formula; symmetry; functional; result
La1 O2; #2; r2SCAN; "elastic constant (C45) 4.1 GPa; elastic constant (C46) -9.1 GPa; elastic constant (C56) -11.1 GPa"
C5H4Br2CuN; P21/c; r²SCAN+rVV10; "electrons per atom (filled shells, N 2p) 3.2; band centre from the valence band top (filled shells, N 2p) -5.85 eV; electrons per atom (filled shells, H 1s) 0.6; band centre from the valence band top (filled shells, H 1s) -7.26 eV; electrons per atom (filled shells, Cu 3d) 9.8; band centre from the valence band top (filled shells, Cu 3d) -1.09 eV"
Hg2Zn2O2(SeO4)2·H2O; #57; r2SCAN; "mean Bader charge (Hg) 1.09 e; mean Bader charge (Zn) 1.44 e; mean Bader charge (H) 0.65 e; mean Bader charge (Se) 2.99 e; mean Bader charge (O) -1.12 e"
Fr3AlH6; Fm-3m; HSE06; calculated band gap 3.04 eV
In3 Sr1 Zn1; #107; r2SCAN; "reflectance (450 nm) 67 %; reflectance (550 nm) 58 %; reflectance (633 nm) 60 %; reflectance (650 nm) 61 %"
O9 Si1 Ti2 Y2; #12; r²SCAN shifted to the HSE06 gap; "refractive index at long wavelengths 2.04; electronic permittivity 4.17; refractive index at 589 nm 2.09; birefringence at long wavelengths 0.095; birefringence at 589 nm 0.105; Abbe number 30"
Bi1 Sb1 Zr2; #194; r²SCAN+rVV10; volume 25.5 Å³ per atom
Ga1 Sr2 Te5 Y1; #36; r²SCAN+rVV10; "energy above hull 9 meV/atom; cohesive energy 4.12 eV/atom; density 5.44 g/cm³; formation energy with spin-orbit coupling -1.472 eV/atom"
C14H14N8NiO2; #14; r²SCAN+rVV10; elastic constant (C46) -8.1 GPa
VRu4Ga3; I4/mmm; r2SCAN; "unscreened plasma energy of free electrons 4.52 eV; least unscreened plasma energy over polarisations 4.01 eV; lowest plasmon 19.97 eV; sunlight absorbed by an opaque piece 44 %; daylight through a 10 nm film 14 %; width of hyperbolic range 0.00 eV"
ZrSiAs; Pnma; r2SCAN; formation energy -0.80 eV per atom
Ir2 Zn1; #164; r2SCAN; states at the Fermi level 0.67 per eV per atom